aqueous equilibrium [SiO(OH)3]⁻ + C6H5NO2 ⇌ [Si(C6H4NO2)(OH)4]⁻, ligand, in any protonation state: picolinate / ωB97M-V/SMD//B3LYP-D4 with no outer waters (remark: not checked against measurements, and ωB97M-V/SMD's mean absolute error on binding constants is 8.1 log units) / log_10 K (25 °C) -1.8 / standard Gibbs free energy of reaction at 25 °C 10.5 kJ mol⁻¹
an isolated pair of neutral Fe and Kr atoms, lowest electronic state found, classical scattering by the repulsive part of the potential, Fe striking Kr at rest, by laboratory energy / scalar-relativistic r2SCAN (remark: not checked against measurements) / cross-section for nuclear stopping at an energy of 167 eV 307 eV Å² / cross-section for nuclear stopping at an energy of 500 eV 571 eV Å² / cross-section for nuclear stopping at an energy of 1666 eV 1030 eV Å² / cross-section for nuclear stopping at an energy of 4999 eV 1560 eV Å²
a-Si3N4 with 4.3 NH2/nm² and 4.3 NH/nm², Mo(CO)6 adsorbed on a full inhibitor layer of acetic acid (bound by AcOH + NH2* → C2H3O2* + NH3; 4.3 per nm²), less one molecule per cell,, supercell area of 1.16 nm² / optB88-vdW//r2SCAN+rVV10 (remark: not checked against measurements; one patch of a glass that a learned potential made; the slab has a lower form) / E_ads of the molecule (negative = bound) -0.77 eV
CH3Br on the (110) surface of molybdenum / detailed balance with unit sticking on optB88-vdW//rev-vdW-DF2 (remark: the same calculation in rev-vdW-DF2 missed its lab check on binding energies) / log10 of the thermal desorption rate constant k_des in s⁻¹ at 200 °C 5.8 / log10 of the thermal desorption rate constant k_des in s⁻¹ at 300 °C 7.4 / log10 of the thermal desorption rate constant k_des in s⁻¹ at 400 °C 8.5
α-quartz SiO2(0001) with 9.7 geminal silanols per nm², C atom (in C12H33HfN4; bonded to 3 H and C; C-C 1.51 Å) of reacted Hf(NEtMe)4 (turned into C12H33HfN4 (with H from the slab, on O)), coverage 0.70 per nm² / r2SCAN ΔSCF on r2SCAN+rVV10 geometries (remark: not checked against measurements; other products may be lower) / C 1s XPS chemical shift with respect to C bonded to 3 H and one C in gaseous tetrakis(ethylmethylamido)hafnium 0.57 eV / initial-state part of the C 1s shift (relative to C bonded to 3 H and C in gaseous Hf(NEtMe)4) 1.08 eV / final-state (screening) part of the C 1s shift (relative to C bonded to 3 H and C in gaseous Hf(NEtMe)4) -0.51 eV
amorphous In-Ga-Zn oxide (In:Ga:Zn = 1:2:1), O atom (neighbours Ga at 1.90 Å (which has 4 O), Zn at 1.90 Å (4 O), In at 2.10 Å (6 O), In at 2.47 Å (6 O)), defect-free, quenched sample 3, 1 eV broadening, energy scale calibrated to ZnO's measured peak / LAK with a full core hole on r2SCAN geometries (remark: not checked against measurements; a learned potential made the glass) / O K-edge absorption intensity at the top of peak 1 of 2 (as a cross section) 1.15 Mb / O K-edge XAS intensity at the top of peak 2 of 2 (as a cross section) 0.94 Mb
the reaction AlClF* → AlF* + Cl* on Al-terminated Al3Ti(110) / harmonic transition-state theory on r2SCAN+rVV10//rev-vdW-DF2 (remark: the same calculation in rev-vdW-DF2 missed its lab check on barriers) / log10 of the forward rate constant in s⁻¹ at 200 °C 7.3 / log10 of the forward rate constant in s⁻¹ at 300 °C 8.3 / log10 of the forward rate constant in s⁻¹ at 400 °C 9.0 / log10 of the backward rate constant in site⁻¹ s⁻¹ at 300 °C and unit coverages 12.1
VN (space group P-6m2), diffusion of interstitial Ru / DFT (r2SCAN) (remark: not checked against measurements) / energy cost of the true interstitial over the most stable form, where it replaces a host atom on its site 0.40 eV
OH-terminated amorphous InGaZnO4 (6.9 OH nm⁻²), reaction O-H* + HfCl4 → O-HfCl3* + HCl at a full inhibitor layer of aniline (bound by aniline + OH* → C6H6N* + H2O; 4.3 per nm²), less one molecule per cell,, supercell area of 1.16 nm² / r2SCAN+rVV10 (remark: not checked against measurements; from a constrained structure, not a true saddle; one patch of a glass that a learned potential made; the slab has a lower form) / TS energy relative to separated reactants -0.28 eV / reaction barrier from the adsorbed state 0.98 eV / ETS(inhibited) − ETS(uninhibited), each at its best site 1.54 eV
H3O⁺-mediated Y–O bond hydrolysis in Y(OH)2(H2O)–OY(OH)2(H2O) (Y2O3 cluster model) in aqueous solution, hydrolysis reaction, 3 additional explicit waters, etchant concentration 1 mol/L / PBE0-D3(BJ)/SMD//B3LYP-D4 (remark: this method missed its lab check; the metal has fewer neighbors than in many solids, so may react far more easily than its film; the metal may hold too few waters; ωB97M-V's barriers on metals are below measured ones; forms with a further bridge, which can be much lower, were left out) / Gibbs free energy barrier at 25 °C (largest rise from the reactants or any preceding minimum) 47.3 kJ mol⁻¹ / log10 of the reaction rate per bond in 1/s from the Eyring equation at 25 °C with 1 M etchant 4.5
a-Ga-Zn-O (cation ratio Ga:Zn = 5:1), O atom (bonded to 3 Ga; 2.36 Å from the defect) at interstitial H (charge -1; as H on metal; nearest metals Ga at 1.6 Å, Ga at 2.4 Å, Ga at 2.9 Å, Ga at 3.0 Å and Zn at 3.1 Å) / HSE06 on r2SCAN geometries (remark: such values missed their lab check; a learned potential made the glass; usually not the lowest form at this charge; the sign means little, as η is near 1) / nuclear quadrupole coupling constant C_Q of ¹⁷O 6.13 MHz
H2S adsorbed on fluorinated bixbyite In2O3(111), with 10.1 F per nm², coverage 0.56 per nm², intact / HSE06-D3//r2SCAN+rVV10 (remark: not checked against measurements; one of several forms of this termination; a bond of the surface opens) / adsorption energy, negative when adsorption is favourable -1.17 eV
ZrN (space group Fm-3m), randomly located nitrogen vacancy defects (V_N), 12.0 defects per 100 lattice sites, i.e. 24% of the N sublattice, static lattice, directionally averaged / LDA + Kubo-Greenwood on PBEsol geometries (remark: not checked against measurements) / residual resistivity ρ0 135 μΩ cm / specific residual resistivity of the defects ρ0/c 11 μΩ cm per % of sites
GaAs (space group F-43m), pulled along [100] under a steady isostatic pressure of 4 GPa, otherwise free to deform, stress and strain zeroed after pressurization / DFT (PBEsol) (remark: not checked against measurements) / theoretical tensile strength, taken at the first true-stress peak 20.2 GPa / engineering strain at the peak of the tensile stress–strain curve 27.5 %
CdTe (space group F-43m), intrinsic stacking fault on (111), repeated every 53 Å / HSE06 on r2SCAN geometries / calculated band gap of the perfect crystal 1.512 eV
wurtzite AlN, defect pair of interstitial H and substitutional B on the Al site (H_i–B_Al), charge -1, atom: Al with 1 H at 1.83 Å, 4 N at 1.90 to 1.92 Å and 1 B at 2.47 Å, 1.8 Å from the defect / PBEsol ΔSCF on r2SCAN geometries (remark: such values missed their lab check, which had only other elements) / Al 2p XPS chemical shift relative to the defect-free host -0.43 eV
gaseous TiMe4⁻, doublet, anion of: tetramethyltitanium / ωB97X-D3(BJ) / Hirshfeld charge q(Ti) 0.39 e / q_Hirshfeld per Me ligand -0.35 e / integrated spin density on the Ti atom (Hirshfeld partitioning) 0.92 / spin population (Hirshfeld) of each Me ligand 0.02
gaseous AgF2⁺, triplet, cation of: silver difluoride / PBE0-D3(BJ)//ωB97X-D3(BJ) (remark: the singlet is spin-contaminated, so the true gap is probably about twice this; a ground state's spin is unsure) / ΔE_elec(singlet − triplet) 0.01 eV
a-In-Ga-O (cation ratio In:Ga = 1:5), Ga atom (bonded to 5 O; 3.67 Å from the defect) at interstitial H (charge -1; as a hydroxyl; nearest metals Ga at 2.5 Å, Ga at 2.5 Å, Ga at 2.7 Å, Ga at 3.0 Å and Ga at 3.1 Å) / DFT (r2SCAN) (remark: not checked against measurements; a learned potential made the glass; metals trap two of the electrons, and in HSE06 such forms are almost never as stable as charge +1; includes a lasting rearrangement of the glass; without the cell's charged background, about 0.2 eV higher per unit of positive charge; with the core hole its sign may differ) / initial-state ΔBE(Ga 1s) vs. the Ga mean in the defect-free film 0.03 eV / Ga 1s binding energy shift in the initial-state approximation, relative to the same atom without the defect -0.11 eV
bare TiN(100), surface N atom (bonded to 5 Ti, and to Ga of the adsorbate; 0.1 Å above the adsorbate-free surface's top heavy atom) beside intact adsorbed GaEt3, coverage 0.86 per nm² / RPBE ΔSCF on r2SCAN+rVV10 geometries (remark: its lab check passed, but had no case like this) / N 1s core-level binding energy relative to EF (calibrated against one experimental peak) 397.17 eV / N 1s BE shift from the substrate signal -0.05 eV
m-HfO2, defect pair of substitutional Si on the Hf site and substitutional F on the O site (SiHf–FO), charge +1, on the O site with 3 Hf at 2.04 to 2.14 Å, atom: Hf with 6 O at 2.03 to 2.22 Å and 1 F at 2.12 Å, 2.1 Å from the defect / r2SCAN ΔSCF (remark: such values missed their lab check, which had only other elements; the frozen core may make Hf's shifts 10 to 20% too large) / Hf 4f XPS chemical shift relative to the defect-free host 0.41 eV / initial-state term of ΔEB(Hf 4f) (defective minus perfect crystal) 0.37 eV / final-state relaxation contribution to the Hf 4f BE shift from the perfect-lattice value 0.04 eV
an adatom of Os on free-standing monolayer 2H-MoTe2 / hybrid DFT (HSE06) (remark: the same atoms are lower as another defect; a hybrid suits the metal reservoir poorly; not checked against measurements) / E_f^0 referenced to hcp osmium 5.41 eV
an adlayer of CN on Sc/Si-terminated ScSi(010) (axes c < a < b), 1.16 nm² cell / optB88-vdW//rev-vdW-DF2 (remark: not checked against measurements; the surface itself rearranges; may be far too high, as forms that rebuild the surface were set aside) / ΔEf per adsorbate at θ = 8.6 nm⁻² (ref. CH4(g), NH3(g), H2(g)) 1.87 eV / ΔEf per adsorbate at θ = 9.5 nm⁻² (ref. CH4(g), NH3(g), H2(g)) 2.00 eV / ΔEf per adsorbate at θ = 10.3 nm⁻² (ref. CH4(g), NH3(g), H2(g)) 2.24 eV
one Mo atom on free-standing pristine monolayer 1H-NbS2 / RPBE on rev-vdW-DF2 geometries (remark: the same calculation in r2SCAN+rVV10 missed its lab check) / binding strength at the deepest site, measured from the isolated atom (positive if bound) 4.52 eV / penetration transition-state energy vs. free atom -2.44 eV